Simulation summary

| compound | symmetry | system | theory | remark | result |
|---|---|---|---|---|---|
| a-InGaO (In:Ga = 1:1) | - | O atom (bonded to 1 In and 2 Ga; 3.09 Å from the defect) at an O vacancy holding one H (charge +1; as H on metal; the missing O was bonded to 3 Ga; nearest metals Ga at 1.7 Å, Ga at 2.0 Å, Ga at 2.3 Å, Ga at 3.3 Å and In at 3.5 Å) | r2SCAN | not checked against measurements; a learned potential made the glass; without the cell's charged background, about 0.2 eV higher per unit of positive charge; with the core hole its sign may differ | initial-state oxygen 1s core-electron binding energy minus its mean value in the film without defects 0.04 eV; change in the atom's initial-state O 1s binding energy on introducing the defect -0.07 eV |
| loss of one H atom from adsorbed CH3N(CH2)CH3 to the surface, forming CH3N(CH2)CH2* and H*, on Al-terminated Ni2Al3(10-11) | - | - | RPBE//rev-vdW-DF2 | not checked against measurements | reaction energy for separately adsorbed reactants and products -0.36 eV |
| LiIr3 | Imm2 | - | PBEsol | not checked against measurements | ballistic conductance per unit area across the (001) plane 0.841 ×10¹⁵ S/m²; ballistic conductance per unit area across the (100) plane 1.18 ×10¹⁵ S/m²; ballistic conductance per unit area across the (010) plane 0.724 ×10¹⁵ S/m²; ballistic conductance per unit area across the (110) plane 1.16 ×10¹⁵ S/m²; ballistic conductance per unit area across the (101) plane 1.11 ×10¹⁵ S/m²; ballistic conductance per unit area across the (011) plane 0.849 ×10¹⁵ S/m² |
| rocksalt MgO | - | complex formed by a substitutional Li impurity at the Mg site and a substitutional Al impurity at the Mg site, charge 0 | r2SCAN | such values missed their lab check | O 1s binding-energy shift from the defect-free crystal in the initial-state approximation (average of 2 atoms 1.4 Å from the defect center) 0.09 eV; O 1s binding-energy shift from the defect-free crystal in the initial-state approximation (average of 2 atoms 2.5 Å from the defect center) 0.43 eV; O 1s binding-energy shift from the defect-free crystal in the initial-state approximation (average of 2 atoms 2.6 Å from the defect center) -0.45 eV; initial-state shift in O 1s core-electron binding energy (ΔCEBE) from its perfect-crystal value, for a single atom 3.2 Å from the defect center 0.38 eV; oxygen 1s initial-state chemical shift in binding energy, referenced to the perfect lattice and averaged over the 2 atoms in the lower-valued of 2 distinct sets lying 3.3 Å from the centre of the defect -0.41 eV; initial-state O 1s core-level binding energy shift relative to the pristine crystal for an atom 3.3 Å from the defect center (higher value of 2 inequivalent site types at that distance) 0.39 eV |
| cubic Sc2O3 | Ia-3 | substitutional N impurity at the O site, charge -1, C1 symmetry, atom: the defect's N, with 4 Sc as neighbours | r2SCAN | - | ωE (stiffest axis, all other atoms clamped) 660 cm-1; single-atom vibrational frequency along the axis of intermediate stiffness with all other atoms frozen 522 cm-1; ν̃_E (softest axis, all other atoms fixed) 509 cm-1 |
| unfunctionalized NiAl(110) | - | ordered monolayer of the thiol C7H8S (R-SH → RS* + ½ H2, R = benzyl), 3.46 molecules per nm², 2 per cell | BEEF-vdW on rev-vdW-DF2 geometries | this kind of calculation missed its lab check; such changes were mostly too negative | work function change upon coating -0.92 eV |
| an N vacancy with added S near the interface of SiO2 on Si3N4 | - | 1.1 Å into the amorphous SiO2 from interface 1 | HSE06 | one site in one model; a metastable level; this method missed its lab check | E(+1/0) − EV, with EV of amorphous Si3N4 2.75 eV; E(0/-1) − EV, with EV of amorphous Si3N4 2.59 eV |
| clean m-HfO2(-111) | - | C atom (in C9H21O3Ti; bonded to H, O and 2 C; one of 3 alike) of the adsorbed product of the step Ti(OiPr)4 → Ti(OiPr)3* + OiPr*, coverage 0.76 per nm² | PBEsol ΔSCF on r²SCAN+rVV10 geometries | its lab check passed, but had no case like this; the product may have lower forms | C 1s BE (vs. E_vac of the adsorbate-free surface, one-point calibration to experiment) 291.77 eV |